Formula	Symmetry	System	Functional	Remark	Result
otherwise H-passivated Si(001)-2×1 surface	-	reaction SiH2Cl2(g) → SiHCl2* + H* (dissociative adsorption) at the two atoms of one dimer (bare Si and bare Si), 2.36 nm² simulation cell	HSE06-D3(BJ)//r2SCAN+rVV10	r2SCAN+rVV10 missed its lab check on barriers	transition-state energy relative to the adsorbed state 0.09 eV; energy of the transition state above the separated reactants -0.40 eV; energy barrier of the reverse step 2.22 eV; effective energy barrier (largest climb from any state to any later state on the path) 0.09 eV
HF decomposition (HF* → F* + H*) over C-modified Mo(110) with 11.6 C adatoms per nm²	-	periodic surface cell of 1.12 square nanometres	harmonic transition-state theory on optB88-vdW//rev-vdW-DF2	the same calculation in rev-vdW-DF2 missed its lab check on clean surfaces' barriers; the surface itself rearranges; the layer rearranges into a lower form than its reference; an adsorbed state may be short-lived; the layer has a lower arrangement that the search missed; counts from the reactant's rearranged layer; the search may have missed a lower arrangement of the layer; may include a further rebuilding of the surface	log10(kf/s⁻¹) at 200 °C 9.1; log10(kf/s⁻¹) at 300 °C 9.7; log10(kf/s⁻¹) at 400 °C 10.1
amorphous Ga-Zn oxide (Ga:Zn = 1:5)	-	O atom (of a hydroxyl; neighbours Zn at 1.92 Å (which has 4 O), Zn at 2.07 Å (4 O), Zn at 2.09 Å (4 O); H at 0.997 Å; 1.0 Å from the defect) at interstitial H (charge +1; as a hydroxyl; nearest metals Zn at 2.3 Å, Zn at 2.4 Å, Zn at 2.5 Å, Zn at 2.7 Å and Zn at 3.0 Å)	HSE06 ΔSCF on r2SCAN geometries	a learned potential made the glass; without the cell's charged background, about 0.2 eV higher per unit of positive charge	O 1s chemical shift in binding energy, referenced to the average of all O sites in the defect-free film 1.69 eV
amorphous HfO2 with 6.7 OH per nm²	-	bis(2,4-dimethylpentadienyl)ruthenium adsorbed, 1.19 nm² cell	transition-state theory on optB88-vdW//r2SCAN+rVV10	not checked against measurements; one patch of a glass that a learned potential made	Ea(molecular desorption, 250 °C) in the Arrhenius rate law 1.46 eV; log10 of the rate coefficient for molecular desorption in s⁻¹ at 150 °C 0.4; log10 of the rate coefficient for molecular desorption in s⁻¹ at 250 °C 3.8; log10 of the rate coefficient for molecular desorption in s⁻¹ at 350 °C 6.0; log10 of the rate coefficient for molecular desorption in s⁻¹ at 450 °C 7.6
C	Fd-3m	Ir substitutional, charge state +1	HSE06 (partly with r2SCAN force constants) + T-matrix	not checked against measurements; from a small supercell, whose images affect the defect strongly	resonant frequency of phonon–defect scattering 4.9 THz
amorphous oxide with a metal composition of In:Ga:Zn = 2:1:1	-	O atom (bonded to 2 In and 1 Ga; 2.94 Å from the defect) at an O vacancy (charge +2; the missing O was bonded to 1 In and 2 Ga; nearest metals Ga at 2.3 Å, In at 2.5 Å, Ga at 2.6 Å, In at 3.1 Å and In at 3.6 Å)	DFT (r2SCAN)	such values missed their lab check; a learned potential made the glass	¹⁷O C_Q 3.53 MHz; asymmetry ηQ of the quadrupole coupling tensor 0.43
(101)-oriented α-cristobalite SiO2 capped with 4.9 Cl atoms per nm² of surface	-	full inhibitor layer of aniline (bound by aniline + Cl* → C6H6N* + HCl), 4.9 molecules per nm² in a 1.63 nm² surface cell	r2SCAN+rVV10	this layer may not form	highest occupied Kohn-Sham eigenvalue of the slab, measured from the vacuum level -4.98 eV; lowest unoccupied level of the slab relative to vacuum -1.10 eV
In on the Al site at the 180° domain boundary on the (21-30) plane in wurtzite AlN	-	kinked IDB*, kink spacing 2½ cells, migrating by kink motion, charge state 0, one defect per 82 Å² of wall	r2SCAN+rVV10	not checked against measurements	binding energy of the defect to the domain wall, positive for attraction 0.022 eV; absolute energy difference between the two domains 0.000 eV
gas-phase dissociative electron attachment e⁻ + MoCp2Cl2 → MoCp2Cl + Cl⁻	-	-	ωB97M-V//ωB97X-D3(BJ)	not checked against measurements	minimum energy thermochemically required for the reaction at 0 K -0.76 eV
Sc-doped monoclinic Hf0.25Zr0.75O2 (P21/c) with Sc on 6.25% of cation sites and charge-compensating vacancies on 1.56% of O sites	-	zero external stress, random alloy modelled by one Zr23Hf7Sc2O63 SQS	hybrid DFT (HSE06)	not checked against measurements	direction-averaged optical permittivity 4.41
amorphous oxide with a metal composition of In:Ga:Zn = 1:3:2	-	12 non-hydroxyl O atoms (those within 4 Å of the defect) at interstitial H (charge +1; as a hydroxyl; nearest metals Ga at 2.4 Å, Zn at 2.5 Å, Ga at 2.9 Å, In at 3.0 Å and In at 3.0 Å)	DFT (r2SCAN)	not checked against measurements; a learned potential made the glass; without the cell's charged background, about 0.2 eV higher per unit of positive charge	average initial-state O 1s BE shift vs. the same atoms in the defect-free cell 0.21 eV
Ge + Tc system (two neutral atoms in free space)	-	lowest state found, E_int/Vnn, with Vnn the nuclear repulsion energy	scalar-relativistic r2SCAN	not checked against measurements	Coulomb screening function at an internuclear distance of 0.7 Å 0.0221; Coulomb screening function at an internuclear distance of 0.8 Å 0.0152; Coulomb screening function at an internuclear distance of 0.9 Å 0.0107